| crystal | space group | case | functional | remark | result |
|---|---|---|---|---|---|
| Cu(acac)2 adsorbed on Al-terminated θ-CuAl2(001) precovered with 21.9 Cu per nm² | - | 1.83 nm² cell, acac: acetylacetonate | optB88-vdW//rev-vdW-DF2 | the same calculation in rev-vdW-DF2 missed its lab check on clean surfaces; the surface itself rearranges; the layer rearranges into a lower form than its reference; an adsorbed state may be short-lived; it may split as it lands; the layer is metastable | adsorption energy (negative if bound) -3.56 eV |
| O_Rh defect 2.2 Å below the Rh(111) surface | - | O does not stay on-site when relaxed | BEEF-vdW on rescaled rev-vdW-DF2 geometries | the same calculation in rev-vdW-DF2 missed its lab check on pure metals | substitution energy (O taken from gaseous H2O minus H2, Rh returned to solid Rh) 3.41 eV; segregation energy (from the like site 4.3 Å deep, negative if this site is favored) -0.26 eV |
| V_O near the a-HfO₂/a-In₃GaZn₂O₈ interface | - | at a depth of 2.0 Å in amorphous HfO₂ from interface 1, with 2 Hf and 1 Zn nearest neighbors | DFT-HSE06 | one site in one model; one charge is only metastable; the carrier is trapped on other atoms nearby; not converged with the cell's size; this method missed its lab check; includes rebonding | vertical level above valence band of amorphous In3GaZn2O8 (charge 0 to +1) 1.29 eV; relaxation energy after the vertical transition (charge 0 to +1) 1.02 eV; mass-weighted displacement ΔQ between the charge states (+1/0) 5.1 amu^½ Å |
| MoC | P-6m2 | Cu migration by the vacancy mechanism, on Mo's site, paired with a vacancy of Mo | RPBE on r2SCAN geometries | the same calculation in r2SCAN missed its lab check | activation energy of diffusion at a fixed vacancy concentration 2.18 eV |
| gaseous V(SiH3)3⁺ | - | quartet, rearranged, cation of: tris(silyl)vanadium | ωB97X-D3(BJ) | - | Hirshfeld charge on the V atom 0.52 e; Hirshfeld spin population on the V atom 2.83 |
| gas-phase ion-pair dissociation e⁻ + BiCl₃ → BiCl₂⁺ + Cl⁻ + e⁻ | - | - | B2GP-PLYP-D3(BJ)//ωB97X-D3(BJ) | not checked against measurements | thermochemical threshold energy at 0 K 7.85 eV |
| the gas-phase dissociation SiH2(NCMe)⁺ → SiH(NCMe)⁺ + H | - | NCMe: acetonitrile | ωB97M-V//ωB97X-D3(BJ) | not checked against measurements | dissociation energy at 0 K 2.44 eV |
| amorphous InGaZnO₄ generated with a cooling rate of 3 K/ps | - | In atom (bonded to 5 O at 2.06 to 2.51 Å), melt-quench model no. 3, without defects | LAK on r2SCAN geometries | such values missed their lab check, which had only other elements; a learned potential made the glass | quadrupole coupling C_Q of ¹¹⁵In 172 MHz |
| arsenic replacing one silicon atom in the topmost atomic plane of the nickel/silicon-terminated (111) surface of NiSi | - | lattice constants ordered b < a < c | rev-vdW-DF2 | this method missed its lab check on pure metals | substitution energy (As taken from gaseous AsH3 minus 3/2 H2, Si returned to solid Si) -1.34 eV; segregation energy (from the like site 4.9 Å deep, negative if this site is favored) -1.20 eV |
| silicon-doped tetragonal HfO₂ (space group P42/nmc) with clustered, neighbouring dopants occupying 12.5% of the cation sites | - | variable-cell relaxation to zero stress, Hf₂₈Si₄O₆₄ supercell | HSE06 on r2SCAN+rVV10 geometries | not checked against measurements; the tetragonal cell is distorted, and is tetragonal only on average | computed band gap (counting any defect levels) 5.79 eV |
| gaseous ZnMe(iBu) | - | name: isobutyl(methyl)zinc | ωB97M-V//ωB97X-D3(BJ) | - | vertical ionization energy 8.91 eV |
| the aqueous conversion of [Fe(C2H4NO2)(OH)(H2O)3]⁺ (octahedral, sextet, ligand bound by 1 amine N and 1 carboxyl O) to [Fe(C2H5NO2)(OH)2(H2O)3]⁺ (octahedral, sextet, ligand bound by 1 carboxyl O, protonated at amine N) | - | balanced by liquid water; ligand, in any protonation state: glycinate | PBE0-D3(BJ)/SMD//B3LYP-D4 with no outer waters | not checked against measurements | standard Gibbs energy change at 25 °C 16.7 kJ/mol |
| Ti₂N | P4₂/mnm | solute Ru atoms, element-rich limits at μi = μi(pure element) or where a vacancy formation energy reaches zero, other compounds neglected | RPBE on r2SCAN geometries | not checked against measurements; a lower, disordered structure isn't counted; this route is in doubt | equilibrium activation energy of diffusion as an interstitial, from its most stable site (Ti-rich) 2.64 eV; equilibrium activation energy of diffusion as an interstitial, from its most stable site (N-rich) 4.41 eV |
| CH₃CHCH₂ surface species on tetragonal MoSi₂(110) with Mo and Si in the outermost layer | - | - | rev-vdW-DF2 | - | shortest bond from adsorbate C to surface Si 1.95 Å; shortest bond from adsorbate C to surface Mo 2.62 Å; shortest bond from adsorbate H to surface Mo 2.07 Å; longest C-H bond length within the adsorbate 1.16 Å; longest C-C bond length within the adsorbate 1.53 Å |
| dissociation of adsorbed TiNF into adsorbed TiF and adsorbed N on the N/Ti-terminated (100) surface of TiN | - | - | r2SCAN+rVV10//rev-vdW-DF2 | the same calculation in rev-vdW-DF2 missed its lab check; the top lies below the separated reactants or products | activation barrier from the adsorbed reactant 3.11 eV |
| free-standing (100)-cut membrane of rutile-structured GeO₂ (P42/mnm) comprising 10 cationic layers | - | no adsorbates | LDA on r2SCAN+rVV10 geometries | not checked against measurements | surface energy (mean of both faces) 1.37 J/m²; energy relative to the bulk rutile (P42/mnm) phase 216.8 meV per cation; magnitude of the difference between its faces' vacuum levels 0.00 eV |
| polar orthorhombic (Pca21) HfO2 with Mg on 3.12% of the cation sites and compensating vacancies on 1.56% of the O sites | - | (111) film at +3% biaxial strain, one quasi-random Hf31MgO63 cell, lowest unconstrained path found for polarization reversal in 32 formula units | r2SCAN+rVV10 | - | volume per cation site (at the transition state) 33.80 Å³; computed band gap (at the transition state) 4.61 eV |
| reaction Ni(acac)* → Ni* + acac* on Si-terminated NiSi2(111) | - | acac: acetylacetonate | harmonic transition-state theory on RPBE//rev-vdW-DF2 | the barrier may be far too high, as the path may not begin at the reactant's lowest pose; an earlier saddle may be higher | log10 of the forward rate constant in s⁻¹ (200 °C) 10.3; log10 of the forward rate constant in s⁻¹ (300 °C) 11.0; log10 of the forward rate constant in s⁻¹ (400 °C) 11.5; log10 of the backward rate constant in s⁻¹ (300 °C, per site at unit coverages) 9.7 |
| diamond-cubic Ge | Fd-3m | interstitial Pd | DFT-r2SCAN | - | distance from the Pd atom to its nearest neighbour, Ge (charge 0) 2.46 Å |
| bare Cu(111) | - | ordered monolayer of the thiol C11H24S (R-SH → RS* + ½ H2, R = undecyl) | r2SCAN+rVV10 on rev-vdW-DF2 geometries | not checked against measurements; without the metal adatoms that real thiolates bind; a small difference, which magnifies errors | reaction energy per added molecule (on going from 3.64 to 4.55 per nm², negative if favourable) -1.7 eV; reaction energy per added molecule (on going from 4.55 to 5.21 per nm², negative if favourable) -2.6 eV |
| fourth transition state in the aqueous cleavage of the Si-N bond of Si(NH2)F2-NHSiH3 (a cluster model of silicon nitride) by HF with H3O⁺ | - | 3 further explicit waters, etchant at 1 mol/L, its parts already together, associative path; at this point: Si-F forms and 2 H transfers | B3LYP-D4/C-PCM | - | Si-N distance (bond to the leaving group) 1.921 Å; magnitude of the imaginary frequency 91 cm-1; Si-F distance (forming bond) 2.442 Å; angle between the forming bond and the bond to the leaving group 82 degrees |
| free pair of neutral potassium and selenium atoms | - | lowest state found, referenced to the free atoms | scalar-relativistic Hartree-Fock | not checked against measurements | interaction energy (0.5 Å apart) 1221.8 eV; interaction energy (0.6 Å apart) 681.7 eV; interaction energy (0.7 Å apart) 419.0 eV; interaction energy (0.8 Å apart) 275.1 eV; interaction energy (0.9 Å apart) 185.1 eV; interaction energy (1 Å apart) 124.9 eV |
| the second transition state in the aqueous oxidation of the Ge-Si bond of GeH2(SiH3)-SiH3 (a cluster model of SiGe) by HO2⁻ | - | 6 further explicit waters, etchant at 1 mol/L, multistep oxidation; at this point: Ge-O forms, Ge-Si breaks, O-O breaks and H transfer | B3LYP-D4/C-PCM | - | Ge-Si distance (bond to the leaving group) 2.659 Å; magnitude of the imaginary frequency 431 cm-1; Ge-O distance (forming bond) 2.679 Å; angle between the forming bond and the bond to the leaving group 38 degrees |
| tin-doped Hf₀.₅Zr₀.₅O₂ in the polar Pca2_1 phase, Sn on 12.5% of cation sites | - | no applied stress, one SQS realization with cell contents Hf₁₄Zr₁₄Sn₄O₆₄ | DFT-r2SCAN | not checked against measurements | Hill bulk modulus 160 GPa; Hill shear modulus 101 GPa |
| substitutional F on the N site in the TiN(111)/orthorhombic Hf₀.₅Zr₀.₅O₂/TiN(111) stack with 5.6 extra O atoms per nm² | - | located in the electrode at a distance of 1.0 Å from interface #1, CN = 6 (Ti), areal concentration 6.3×10¹³ cm⁻² | DFT-HSE06 | one site in one model; run without spin; not checked against measurements | formation energy at the electrode's Fermi level (against F2 molecules and N2 molecules) 0.56 eV |
| amorphous Si:H at 10 at.% H concentration (cell composition H₁₂Si₁₀₈) | - | one NH3 molecule, at the bottleneck of one simulation cell, centered 1.72 Å from the nearest atom of the unperturbed glass, shortest guest–host contact H···H 1.70 Å | r2SCAN on r2SCAN+rVV10 geometries | not checked against measurements; a learned potential made the glass; for the intact gas, which may also react with the glass; what the saddle joins is unconfirmed; a lower path may be missing; the top is approximate, as no saddle converged | barrier to permeation (highest point of the easiest path through the glass, relative to the free gas) 1.78 eV; barrier to diffusion (highest point of the easiest path through the glass, relative to the lowest site) 1.66 eV |
| aqueous cleavage of the Si-O bond of Si(OH)-O at a corner of the cage Si4O6, whose other corners bear H (a cluster model of SiO2) by HF2⁻ | - | extra explicit waters: 3, etchant: 1 M, mechanism: associative | ωB97M-V/SMD//B3LYP-D4 | this method missed its lab check | Gibbs energy barrier at 25 °C (largest rise from the reactants or any minimum reached first) 29.0 kJ/mol; log10 of the Eyring rate per bond in s⁻¹ (25 °C, 1 mol/L of etchant) 7.7; log10 of the second-order Eyring rate constant per bond in L mol⁻¹ s⁻¹ (25 °C, dilute limit) 7.7 |
| gaseous Ti(SiCl3)Cl3 | - | - | PBE0-D3(BJ) | - | Ti-Si distance (centre to ligand) 2.553 Å; Ti-Cl distance (centre to ligand) 2.160 Å; intrinsic atomic orbital charge on the central Ti 1.06 e; Bader charge on the central Ti 1.83 e |
| AlH(N(CH₃)₂)2 on the Al/Co-terminated CoAl(110) surface | - | - | detailed balance with unit sticking on RPBE//rev-vdW-DF2 | the same calculation in rev-vdW-DF2 missed its lab check on binding energies; some starts fell apart, so it may be short-lived | log10 of the desorption rate constant in s⁻¹ (200 °C) 0.7; log10 of the desorption rate constant in s⁻¹ (300 °C) 3.9; log10 of the desorption rate constant in s⁻¹ (400 °C) 6.1 |
| C | Fd-3m | N on C's site, neutral, 1 unpaired electron, 1e20 defects/cm³, 300 K, relaxation-time approximation | r2SCAN + T-matrix and Boltzmann transport | this method missed its lab check; leaves out scattering by the defect's spin or reorientation | phonon frequency (below which 50% of the heat is carried) 8.1 THz; phonon mean free path (below which 50% of the heat is carried) 890 nm |
| Σ3 (11-1)/(-1-15)[1-10] asymmetric tilt grain boundary in rock-salt ZrN | - | - | LAK + Landauer transport | the same calculation in r2SCAN missed its lab check on pure metals' clean boundaries; a lower structure may exist | specific resistance 1.92 fΩ m²; mean electron reflection probability (incident from the (11-1) grain) 69.5 %; mean electron reflection probability (incident from the (-1-15) grain) 67.2 %; Landauer conductance per area 0.3552 ×10¹⁵ S/m² |
| amorphous Si3N4 | - | one He atom | r2SCAN on r2SCAN+rVV10 geometries | not checked against measurements; a learned potential made the glass | solution energy at the lowest site (from the free gas, negative if bound, median over 5 cells) 0.17 eV |